Computed values

Task: estimate the VASP (PBE+U) result for Hg–S in Ga32In4N36.
Answer: barrier to hole capture 0.0151 eV, luminescence energy 1.94 eV and radiative electron capture coefficient 1.93 10⁻¹³ cm³/s

Task: estimate the VASP (PBE+U) result for Zn-doped Al4Ga32N36.
Answer: barrier to hole capture 0.0704 eV and luminescence energy 2.55 eV

Task: estimate the VASP (PBE+U) result for Cd-doped GaN.
Answer: barrier to hole capture 0.181 eV